crystal, space group, functional, remark, excess enthalpy over a mechanical mixture of P42/mnm PbO₂ and P42/mnm SiO₂ [meV atom⁻¹]
Pb₃SiO₈, Immm, PET-OMAD-S (machine-learned potential), doubtful: the cell and its end members may not have kept one structure, 116.0